one-shot HSE06 on r²SCAN+rVV10 orbitals and geometries predicts that an unsupported 8-cation-layer (011) slab cleaved from ferroelectric o-Hf0.5Zr0.5O2 (Pca21) (polar axis c, Hf and Zr in alternate planes, with 1 × (O added as a peroxide) on each face per 37 Å² cell, faces named by its polarization as cut) (remark: not checked against measurements; the film left that phase as it relaxed, and what it became depends on the search; the k-mesh can miss a band edge) has an IE (positive polar face) of 7.32 eV, an ionization energy of the negative polar surface of 7.32 eV, an electron affinity (positive polarization face) of 1.76 eV, an electron affinity (EA) on the face with negative polarisation charge of 1.75 eV and a calculated band gap E_g (counting any surface states) of 5.57 eV.